Computed values

| crystal | space group | method | formation energy [eV per atom] |
|---|---|---|---|
| BaAgCuBi2 | P4/nmm | r2SCAN+rVV10+SOC | -0.44 |
| CdHg2ZnS4 | P3m1 | SevenNet-l3i5 (machine-learned potential) | -0.41 |